SrYAuSe₃ (P2₁/m, monoclinic) | SCAN (remark: doubtful: it includes the strain energy of another functional's geometry) | energy of formation -1.68 eV/atom
Sb4STe5, sheet | TASK (remark: doubtful) | electron affinity 3.69 eV
TeAsI (P2₁/m, monoclinic), freestanding sheet, 4 monolayers | rMS-RPBEl | ionization energy 5.28 eV
CdGeAsP (I2₁2₁2₁, orthorhombic) | LDA | energy of formation -0.06 eV/atom
Sr₂Ti₂As₂OF₂ (I4/mmm, tetragonal), Mn_Ti, 12.5% Mn doping | PBEsol | density of states within about 0.4 eV of the Fermi level 0.366 states/eV per atom | spin polarisation near the Fermi level -2.62 % | net spin moment of the cell 1.437 μB | largest spin moment on one atom 2.459 μB
YAgSe2 (P212121), (001) surface, 6.8 Å film | HSE06 | mean distance to the nearest neighbour 2.567 Å | distance between the film's outermost nuclei 6.446 Å | shortest distance between two atoms 2.484 Å
Mn₃As (P2₁/m, monoclinic), Pb_As, substitution level 1/8 | r2SCAN | largest spin moment on one atom 4.213 μB
Ca2MnI6, neutral Mn-on-Ca antisite in a sheet, 36-atom cell | LDA | net spin moment of the cell 25 μB | largest spin moment on one atom 4.309 μB